Relaxed structures from a DFT study of randomly placed S atoms on Cu sites in Cu (Fm-3m); 2.9 per 100 lattice sites

They can include metastable forms, forms that only their symmetry keeps from distorting, and reference structures, such as a clean host or a free molecule. Many lattices were held, and may come from another functional. Learned potentials proposed many of the starting structures, and made any amorphous part.

A periodic cell (202 Cu and 6 S atoms), relaxed in PBEsol with the lattice free:
208
Lattice="3.5797 -8.9417 8.8972 3.5741 -7.1476 -10.6689 12.5451 5.3745 0.0027" pbc="T T T"
Cu 5.353 -7.139 -8.895
Cu 7.168 -5.309 -8.866
Cu 10.738 -5.343 -8.862
Cu 8.966 -3.526 -8.872
Cu 12.512 -3.534 -8.872
Cu 16.113 -3.537 -8.887
Cu 14.317 -1.74 -8.883
Cu 5.343 -8.93 -7.093
Cu 8.969 -8.925 -7.105
Cu 3.577 -7.141 -7.114
Cu 7.161 -7.142 -7.096
Cu 10.739 -7.147 -7.111
Cu 5.377 -5.359 -7.125
Cu 8.949 -5.358 -7.106
Cu 12.516 -5.357 -7.085
Cu 16.129 -5.357 -7.09
Cu 7.166 -3.56 -7.113
Cu 10.744 -3.56 -7.096
Cu 14.32 -3.552 -7.094
Cu 12.54 -1.764 -7.099
Cu 14.332 0.026 -7.125
Cu 3.597 -5.358 -5.354
Cu 5.362 -10.729 -5.325
Cu 8.949 -10.715 -5.332
Cu 7.157 -8.933 -5.304
Cu 10.74 -8.935 -5.332
Cu 8.95 -7.152 -5.331
Cu 5.373 -7.149 -5.334
Cu 12.53 -7.144 -5.331
Cu 16.111 -7.142 -5.327
Cu 7.164 -5.363 -5.34
Cu 10.738 -5.359 -5.33
Cu 14.326 -5.364 -5.312
Cu 5.376 -3.574 -5.339
Cu 8.953 -3.568 -5.336
Cu 12.539 -3.571 -5.329
Cu 16.115 -3.571 -5.329
Cu 7.161 -1.785 -5.338
Cu 10.742 -1.777 -5.332
Cu 14.332 -1.788 -5.345
Cu 12.524 0.016 -5.343
Cu 8.939 -12.482 -3.557
Cu 7.153 -10.718 -3.552
Cu 10.741 -10.705 -3.556
Cu 14.334 -10.672 -3.557
Cu 5.364 -8.942 -3.551
Cu 12.529 -8.92 -3.556
Cu 3.598 -7.182 -3.561
Cu 7.169 -7.153 -3.553
Cu 10.738 -7.147 -3.551
Cu 17.911 -7.135 -3.55
Cu 5.393 -5.379 -3.559
Cu 8.95 -5.362 -3.561
Cu 3.6 -3.599 -3.594
Cu 7.165 -3.583 -3.565
Cu 10.735 -3.578 -3.558
Cu 5.389 -1.772 -3.56
Cu 8.948 -1.791 -3.556
Cu 12.505 -1.811 -3.56
Cu 7.161 -0.009 -3.56
Cu 10.726 0.005 -3.568
Cu 12.518 1.82 -3.569
Cu 8.955 -8.937 -3.548
Cu 16.121 -8.911 -3.549
Cu 14.322 -7.144 -3.545
Cu 12.527 -5.364 -3.55
Cu 16.12 -5.363 -3.542
Cu 14.326 -3.595 -3.549
S 14.337 -0.056 -3.514
S 3.461 -2.058 -1.869
Cu 8.91 -14.249 -1.767
Cu 7.156 -12.496 -1.774
Cu 10.747 -12.448 -1.769
Cu 5.37 -10.723 -1.771
Cu 8.95 -10.71 -1.771
Cu 12.543 -10.695 -1.767
Cu 16.123 -10.692 -1.766
Cu 19.678 -10.709 -1.766
Cu 7.162 -8.94 -1.773
Cu 10.744 -8.927 -1.771
Cu 14.327 -8.917 -1.766
Cu 17.912 -8.911 -1.767
Cu 5.382 -7.169 -1.777
Cu 8.949 -7.147 -1.776
Cu 12.533 -7.143 -1.77
Cu 16.121 -7.135 -1.769
Cu 3.592 -5.428 -1.76
Cu 7.169 -5.372 -1.775
Cu 10.74 -5.369 -1.774
Cu 14.324 -5.36 -1.766
Cu 1.723 -3.623 -1.765
Cu 5.398 -3.615 -1.775
Cu 8.954 -3.589 -1.779
Cu 12.526 -3.582 -1.776
Cu 16.122 -3.575 -1.77
Cu 7.178 -1.808 -1.774
Cu 10.74 -1.801 -1.78
Cu 14.316 -1.821 -1.755
Cu 5.378 -0.003 -1.772
Cu 8.982 -0.015 -1.778
Cu 12.502 -0.019 -1.763
Cu 10.764 1.793 -1.799
Cu 12.512 3.599 -1.775
Cu 14.342 -12.448 -1.745
Cu 7.159 -14.284 0.003
Cu 8.95 -12.48 0.011
Cu 7.159 -10.714 0.014
Cu 10.747 -10.706 0.015
Cu 14.333 -10.69 0.026
Cu 5.37 -8.938 0.01
Cu 8.956 -8.931 0.004
Cu 12.535 -8.927 0.012
Cu 16.115 -8.907 0.008
Cu 3.575 -7.176 0.008
Cu 7.166 -7.158 0.005
Cu 10.745 -7.144 0.005
Cu 14.325 -7.136 0.012
Cu 17.915 -7.127 0.008
Cu 5.377 -5.391 0.006
Cu 8.952 -5.37 0.008
Cu 12.534 -5.358 0.006
Cu 16.12 -5.353 0.009
Cu 3.58 -3.64 -0.001
Cu 7.17 -3.593 0.006
Cu 10.739 -3.59 0.003
Cu 14.324 -3.574 0.009
Cu 1.746 -1.806 0.006
Cu 5.407 -1.807 -0.002
Cu 8.97 -1.804 0.004
Cu 12.525 -1.801 0.011
Cu 7.193 -0.021 0.013
Cu 10.734 -0.024 -0.006
Cu 14.319 -0.023 0.035
S 3.652 0.393 -0.049
Cu 8.958 1.797 0.007
Cu 12.539 1.776 0
Cu 5.437 1.887 0.01
Cu 10.729 3.606 -0.008
Cu 7.163 -12.51 1.781
Cu 5.364 -10.718 1.778
Cu 8.956 -10.715 1.786
Cu 12.536 -10.707 1.798
Cu 7.17 -8.933 1.782
Cu 10.742 -8.931 1.781
Cu 14.324 -8.924 1.79
Cu 5.377 -7.164 1.79
Cu 8.956 -7.145 1.783
Cu 12.538 -7.141 1.783
Cu 16.117 -7.138 1.789
Cu 3.581 -5.415 1.787
Cu 7.167 -5.375 1.79
Cu 10.747 -5.358 1.781
Cu 14.33 -5.351 1.784
Cu 1.778 -3.61 1.786
Cu 5.4 -3.611 1.772
Cu 8.953 -3.584 1.784
Cu 12.535 -3.581 1.789
Cu 16.123 -3.565 1.79
Cu 7.185 -1.791 1.779
Cu 10.744 -1.814 1.791
Cu 14.323 -1.802 1.794
Cu 5.398 0.019 1.768
Cu 8.946 -0.009 1.785
Cu 12.543 -0.027 1.795
S 10.801 1.835 1.756
S 3.589 -1.989 1.882
Cu 5.368 -12.494 3.537
Cu 7.163 -10.724 3.535
Cu 10.746 -7.145 3.541
Cu 5.376 -8.934 3.557
Cu 8.956 -8.934 3.562
Cu 12.523 -8.93 3.565
Cu 3.577 -7.154 3.567
Cu 7.167 -7.141 3.56
Cu 14.325 -7.138 3.562
Cu 5.374 -5.369 3.565
Cu 8.962 -5.357 3.562
Cu 12.539 -5.354 3.56
Cu 16.123 -5.35 3.564
Cu 3.584 -3.605 3.59
Cu 7.165 -3.573 3.557
Cu 10.748 -3.576 3.563
Cu 14.335 -3.566 3.566
Cu 8.959 -1.781 3.558
Cu 12.536 -1.788 3.567
Cu 10.743 -0.008 3.573
Cu 14.324 -0.005 3.567
Cu 5.35 -10.695 5.325
Cu 7.171 -8.914 5.316
Cu 5.368 -7.15 5.338
Cu 8.951 -7.139 5.324
Cu 12.543 -7.144 5.32
Cu 3.577 -5.361 5.334
Cu 7.171 -5.346 5.334
Cu 10.754 -5.336 5.326
Cu 14.323 -5.345 5.337
Cu 8.962 -3.556 5.328
Cu 12.54 -3.56 5.337
Cu 16.126 -3.555 5.345
Cu 10.751 -1.772 5.335
Cu 14.334 -1.778 5.347
Cu 5.358 -8.924 7.131
Cu 3.58 -7.14 7.114
Cu 7.152 -7.084 7.076
S 10.776 -7.093 7.111
Cu 8.956 -5.298 7.108
Cu 12.562 -5.326 7.119
Cu 14.326 -3.552 7.122

A periodic cell (202 Cu and 6 S atoms), relaxed in PBEsol with the lattice free:
208
Lattice="3.566 -7.1479 -10.709 -10.7309 3.5579 -7.1397 7.155 10.7093 -3.5536" pbc="T T T"
Cu -1.802 3.541 -19.617
Cu -0.017 5.335 -19.614
Cu -5.378 -1.804 -17.836
Cu -3.599 -0.016 -17.829
Cu -1.808 1.767 -17.828
Cu -0.011 3.541 -17.838
Cu -3.587 3.553 -17.84
Cu -1.798 5.331 -17.839
Cu 1.773 5.335 -17.834
Cu 5.344 5.326 -17.802
Cu -0.015 7.122 -17.844
Cu -5.381 -3.587 -16.055
Cu -7.163 -1.801 -16.062
Cu -3.595 -1.806 -16.054
Cu -5.379 -0.011 -16.06
Cu -3.586 1.777 -16.058
Cu 1.778 3.549 -16.051
Cu -1.802 3.559 -16.054
Cu -3.584 5.341 -16.062
Cu -0.006 5.334 -16.065
Cu 3.562 5.326 -16.053
Cu -1.797 7.122 -16.07
Cu 1.777 7.121 -16.081
Cu -0.006 8.915 -16.067
Cu -1.8 -0.013 -16.049
Cu 1.77 -0.014 -16.004
Cu -0.018 1.772 -16.038
Cu 3.569 1.766 -16.039
Cu 5.358 3.546 -16.043
Cu -3.589 -3.599 -14.287
Cu -0.018 -3.594 -14.266
Cu -5.379 -1.794 -14.283
Cu -1.801 -1.803 -14.271
Cu 1.78 -1.806 -14.259
Cu -7.164 -0.005 -14.286
Cu -3.583 -0.011 -14.297
Cu -0.012 -0.013 -14.262
Cu 3.575 -0.009 -14.256
Cu -5.374 1.78 -14.281
Cu -1.799 1.777 -14.27
Cu 1.778 1.776 -14.263
Cu 5.36 1.772 -14.263
Cu -3.583 3.569 -14.277
Cu -0.009 3.561 -14.271
Cu 3.572 3.555 -14.269
Cu 7.147 3.553 -14.266
Cu 10.711 3.562 -14.254
Cu -1.794 5.346 -14.278
Cu 1.772 5.321 -14.286
Cu 5.365 5.334 -14.268
Cu -3.589 7.126 -14.292
Cu -0.024 7.125 -14.306
Cu 3.596 7.107 -14.297
Cu -1.797 8.91 -14.314
Cu 1.772 8.916 -14.304
Cu -0.014 -5.372 -12.481
Cu -1.795 -3.584 -12.491
Cu 1.78 -3.583 -12.487
Cu -3.584 -1.818 -12.526
Cu -0.006 -1.799 -12.491
Cu 3.573 -1.795 -12.486
Cu 7.129 -1.795 -12.471
Cu -5.381 -0.006 -12.528
Cu -1.785 -0.016 -12.509
Cu 1.788 -0.01 -12.493
Cu 5.358 -0.009 -12.483
Cu -7.165 1.775 -12.506
Cu -3.581 1.796 -12.519
Cu -0.009 1.775 -12.49
Cu 3.576 1.778 -12.488
Cu 7.151 1.774 -12.482
Cu 1.78 3.544 -12.486
Cu -5.369 3.567 -12.503
Cu -1.797 3.559 -12.492
Cu 5.367 3.559 -12.486
Cu 8.932 3.561 -12.483
Cu -0.024 5.336 -12.485
Cu 3.59 5.315 -12.48
Cu 7.154 5.344 -12.484
Cu -3.586 5.352 -12.492
Cu -5.368 7.125 -12.486
Cu -1.805 7.109 -12.523
S 1.92 7.129 -12.539
Cu 5.391 7.131 -12.486
Cu -3.621 8.913 -12.513
Cu 0.016 8.927 -12.519
Cu -1.8 10.72 -12.493
S -1.831 8.923 -10.967
Cu 1.775 -5.362 -10.699
Cu 0.001 -3.581 -10.715
Cu 3.571 -3.577 -10.699
Cu -1.772 -1.803 -10.717
Cu 1.789 -1.795 -10.71
Cu 5.352 -1.789 -10.697
Cu -7.18 -0.004 -10.728
Cu 0.015 -0.008 -10.717
Cu 3.572 -0.004 -10.71
Cu -8.96 1.771 -10.708
Cu -5.398 1.805 -10.741
Cu -1.772 1.794 -10.721
Cu 1.794 1.776 -10.711
Cu 5.361 1.78 -10.707
Cu -7.16 3.566 -10.711
Cu -3.585 3.584 -10.711
Cu 0.005 3.567 -10.71
Cu 3.571 3.567 -10.703
Cu 7.152 3.561 -10.704
Cu -1.785 5.323 -10.713
Cu 1.779 5.344 -10.681
Cu 5.37 5.347 -10.701
Cu -5.367 5.355 -10.703
Cu 8.937 5.354 -10.7
Cu -3.595 7.122 -10.696
Cu -0.012 7.129 -10.682
Cu 3.604 7.127 -10.681
Cu 7.156 7.134 -10.697
Cu -5.394 8.903 -10.687
Cu 1.795 8.911 -10.678
Cu -3.605 10.708 -10.679
Cu -0.013 10.689 -10.681
Cu -1.81 12.499 -10.687
S -3.652 0.038 -10.623
Cu 1.784 -3.573 -8.925
Cu -3.551 -1.785 -8.916
Cu 0.002 -1.792 -8.931
Cu 3.569 -1.782 -8.922
Cu -5.401 0.006 -8.9
Cu -1.759 -0.003 -8.909
Cu 1.79 -0.006 -8.929
Cu 5.36 0.001 -8.923
Cu -7.188 1.778 -8.938
Cu -3.568 1.791 -8.925
Cu 0.011 1.777 -8.949
Cu 3.576 1.783 -8.928
Cu -1.787 3.529 -8.92
Cu -8.952 3.56 -8.921
Cu -5.385 3.578 -8.94
Cu 1.789 3.562 -8.916
Cu 5.362 3.566 -8.927
Cu -7.163 5.343 -8.912
Cu -3.608 5.325 -8.916
Cu 0.017 5.338 -8.919
Cu 3.582 5.348 -8.914
Cu 7.147 5.351 -8.924
Cu -5.397 7.134 -8.914
Cu 1.805 7.136 -8.893
Cu 5.363 7.127 -8.911
Cu -3.594 8.918 -8.898
Cu 0.013 8.921 -8.893
Cu 3.586 8.911 -8.897
Cu -1.791 10.714 -8.895
Cu 1.775 10.677 -8.884
Cu -0.021 12.47 -8.896
S -1.851 6.959 -8.678
Cu 1.81 1.777 -7.159
Cu -1.78 -1.795 -7.138
Cu 1.78 -1.787 -7.144
Cu -3.556 -0.034 -7.108
Cu 0.01 -0.025 -7.149
Cu 3.571 0.001 -7.142
Cu -1.781 1.768 -7.139
Cu 5.363 1.786 -7.141
S -5.278 1.887 -7.119
Cu -7.181 3.57 -7.134
Cu -3.566 3.577 -7.124
Cu 0.006 3.58 -7.146
Cu 3.579 3.569 -7.138
Cu -1.785 5.309 -7.088
Cu 1.794 5.348 -7.122
Cu 5.363 5.347 -7.133
Cu -5.381 5.366 -7.123
Cu -3.616 7.137 -7.087
Cu 0.024 7.138 -7.096
Cu 3.586 7.131 -7.122
Cu 7.149 7.132 -7.134
Cu -1.789 8.919 -7.099
Cu 1.797 8.912 -7.107
Cu 5.369 8.916 -7.12
Cu -0.005 10.687 -7.121
Cu 3.574 10.693 -7.114
Cu 1.778 -3.568 -5.369
Cu -0.007 -1.804 -5.355
S 0.022 1.827 -5.394
Cu 3.596 1.786 -5.352
Cu -1.796 -0.021 -5.335
Cu 1.801 -0.02 -5.347
Cu -3.59 1.76 -5.323
Cu -5.381 3.574 -5.324
Cu -1.81 3.578 -5.336
Cu 1.813 3.58 -5.346
Cu -3.588 5.346 -5.326
Cu 3.579 5.349 -5.345
Cu 0.003 5.367 -5.327
Cu 1.8 7.133 -5.336
Cu 5.36 7.134 -5.34
Cu 3.583 8.913 -5.335
Cu 7.148 8.916 -5.335
Cu 5.367 10.704 -5.332
Cu 3.566 3.561 -3.56
Cu 1.793 5.35 -3.556
Cu 3.575 7.133 -3.555
Cu 5.365 8.921 -3.555
Cu -0.005 -0.017 -3.548
Cu -1.812 1.78 -3.543
Cu 1.801 1.778 -3.544
Cu 0.001 3.571 -3.543
Cu -0.004 1.78 -1.757
Cu 1.789 3.565 -1.771

A periodic cell (202 Cu and 6 S atoms), relaxed in PBEsol with the lattice free:
208
Lattice="-0.0057 7.1227 10.6763 -0.005 -10.6831 7.1168 14.3708 0.0012 -0.0083" pbc="T T T"
Cu 0.004 0.002 0.005
S 3.766 -1.755 1.581
Cu 0.003 -1.773 1.745
Cu 10.737 -1.77 1.748
Cu 7.217 -1.777 1.766
Cu 1.796 0.012 1.776
Cu 5.422 0.034 1.771
Cu 8.974 0.013 1.77
Cu 12.571 0.012 1.766
S 12.424 -1.759 3.524
Cu 12.559 -5.35 3.565
Cu 5.39 -5.335 3.55
Cu 8.98 -5.34 3.552
Cu 3.6 -3.562 3.562
Cu 7.186 -3.564 3.551
Cu 10.749 -3.586 3.557
Cu 14.359 -3.614 3.559
Cu 5.416 -1.779 3.566
Cu 8.95 -1.78 3.559
Cu 3.609 0.006 3.564
Cu 7.185 0.007 3.554
Cu 10.743 0.035 3.56
Cu 14.365 0.051 3.56
Cu 1.81 1.78 3.558
Cu 5.392 1.783 3.559
Cu 8.976 1.784 3.556
Cu 12.568 1.808 3.558
S 1.57 -1.788 3.711
Cu 5.393 -7.114 5.33
Cu 8.976 -7.116 5.333
Cu 3.593 -5.337 5.328
Cu 7.181 -5.338 5.332
Cu 10.773 -5.342 5.341
Cu 14.355 -5.349 5.341
Cu 5.383 -3.555 5.33
Cu 8.969 -3.561 5.337
Cu 7.179 -1.779 5.339
Cu 5.384 -0.004 5.332
Cu 8.969 0.001 5.337
Cu 3.592 1.772 5.336
Cu 7.183 1.778 5.338
Cu 10.771 1.787 5.339
Cu 14.363 1.788 5.342
Cu 5.392 3.559 5.337
Cu 8.978 3.558 5.335
Cu 1.799 -7.115 5.356
Cu 12.556 -7.128 5.363
Cu 1.794 -3.578 5.368
Cu 12.564 -3.575 5.36
Cu 3.601 -1.778 5.368
Cu 10.749 -1.781 5.359
Cu 14.351 -1.787 5.424
Cu 1.794 0.015 5.369
Cu 12.568 0.017 5.356
Cu 1.798 3.543 5.36
Cu 1.802 -8.898 7.144
Cu 5.4 -8.892 7.106
Cu 8.977 -8.895 7.106
Cu 12.559 -8.908 7.121
Cu -0.006 -7.129 7.126
Cu 3.599 -7.118 7.111
Cu 7.185 -7.118 7.11
Cu 10.762 -7.122 7.118
Cu 1.797 -5.349 7.093
Cu 5.394 -5.339 7.107
Cu 8.972 -5.34 7.109
Cu 12.554 -5.344 7.125
Cu 3.594 -3.565 7.119
Cu 7.177 -3.562 7.11
Cu 10.762 -3.562 7.12
Cu 14.359 -3.575 7.133
Cu 5.389 -1.778 7.116
Cu 8.973 -1.781 7.115
Cu 12.56 -1.781 7.145
Cu 3.59 0.005 7.125
Cu 7.182 0 7.11
Cu 10.766 0.002 7.112
Cu 14.358 0.01 7.131
Cu 1.793 1.784 7.12
Cu 5.396 1.774 7.111
Cu 8.98 1.782 7.116
Cu 12.56 1.787 7.113
Cu -0.004 3.56 7.128
Cu 3.597 3.551 7.108
Cu 7.189 3.558 7.107
Cu 10.774 3.563 7.114
Cu 1.803 -1.78 7.172
Cu -0.007 -8.901 8.904
Cu 3.595 -8.878 8.905
Cu 7.182 -8.892 8.889
Cu 10.768 -8.898 8.89
Cu 1.795 -7.125 8.879
Cu 5.391 -7.116 8.891
Cu 8.97 -7.123 8.893
Cu 12.56 -7.122 8.884
Cu 3.62 -5.345 8.877
Cu 7.186 -5.343 8.889
Cu 10.752 -5.344 8.89
Cu 14.339 -5.348 8.87
Cu 1.8 -3.566 8.884
Cu 5.39 -3.565 8.892
Cu 8.967 -3.562 8.891
Cu 12.555 -3.571 8.903
Cu 3.601 -1.783 8.898
Cu 7.181 -1.782 8.888
Cu 10.767 -1.78 8.895
Cu 14.363 -1.782 8.897
Cu 1.793 0.021 8.896
Cu 5.388 0 8.887
Cu 8.972 -0.001 8.887
Cu 12.559 0.01 8.884
Cu 3.601 1.785 8.893
Cu 7.187 1.777 8.885
Cu 10.771 1.782 8.892
Cu 14.357 1.793 8.892
Cu 1.798 3.549 8.897
Cu 5.396 3.558 8.875
Cu 8.98 3.559 8.884
Cu 12.568 3.565 8.887
Cu 0.001 5.342 8.899
Cu 3.599 5.344 8.854
Cu 7.187 5.346 8.88
Cu 10.77 5.342 8.887
S 1.771 -5.403 10.641
Cu 1.8 -1.766 10.646
Cu 12.56 -1.8 10.645
Cu 1.79 5.342 10.641
Cu 5.432 5.346 10.624
Cu 12.563 5.351 10.643
Cu 3.617 -7.124 10.685
Cu 7.184 -7.125 10.676
Cu 10.763 -7.122 10.669
Cu 14.343 -7.134 10.672
Cu 12.539 -5.351 10.668
Cu 5.413 -5.339 10.673
Cu 8.97 -5.344 10.672
Cu 3.609 -3.55 10.672
Cu 7.185 -3.557 10.673
Cu 10.76 -3.568 10.671
Cu 14.355 -3.562 10.662
Cu 5.397 -1.778 10.666
Cu 8.974 -1.774 10.666
Cu 0.011 0.014 10.653
Cu 3.597 0.006 10.664
Cu 7.174 0.003 10.665
Cu 10.754 0.009 10.656
Cu 1.794 1.784 10.68
Cu 5.392 1.785 10.661
Cu 8.978 1.779 10.664
Cu 12.565 1.809 10.662
Cu 3.591 3.54 10.651
Cu 7.194 3.557 10.657
Cu 10.771 3.564 10.666
Cu 14.363 3.572 10.669
Cu 8.978 5.343 10.658
Cu 1.805 -3.565 12.447
Cu 8.973 -3.562 12.446
Cu 12.562 -3.594 12.447
Cu 0.008 -1.822 12.425
Cu 3.616 -1.781 12.422
Cu 7.183 -1.778 12.445
Cu 10.743 -1.798 12.44
Cu 1.819 0.008 12.434
Cu 5.386 0.003 12.446
Cu 8.956 0.008 12.444
Cu 7.176 1.784 12.442
Cu 10.755 1.8 12.444
Cu 5.409 3.544 12.448
Cu 1.787 3.558 12.445
Cu 8.971 3.562 12.444
Cu 12.563 3.574 12.442
Cu 12.563 -7.113 12.455
Cu 3.606 -5.337 12.477
Cu 7.185 -5.339 12.452
Cu 10.757 -5.347 12.453
Cu 14.353 -5.347 12.47
Cu 5.388 -3.561 12.451
S 12.648 -0.109 12.465
Cu 0.004 1.801 12.455
Cu 3.59 1.771 12.455
Cu 5.397 -5.343 14.225
Cu 8.972 -5.342 14.231
Cu 12.563 -5.345 14.237
Cu 3.604 -3.562 14.22
Cu 7.19 -3.555 14.22
Cu 10.765 -3.566 14.223
Cu 14.348 -3.586 14.228
Cu 5.41 -1.776 14.223
Cu 8.973 -1.775 14.221
Cu 12.534 -1.799 14.243
Cu 3.618 0 14.232
Cu 7.181 0.011 14.224
Cu 10.742 0.004 14.242
Cu 1.803 1.778 14.234
Cu 1.794 -5.356 14.254
S 1.703 -1.73 14.277
Cu 14.356 0.017 14.251
Cu 1.794 -3.562 16.023
Cu 8.977 -3.554 16
Cu 12.56 -3.555 16.001
Cu 5.393 -3.549 15.989
Cu 3.617 -1.777 16.024
Cu 7.188 -1.768 15.998
Cu 10.76 -1.778 16.008
Cu 14.332 -1.784 16.041
Cu 10.761 -3.558 17.783
Cu 3.589 -3.526 17.764
Cu 7.188 -3.549 17.773
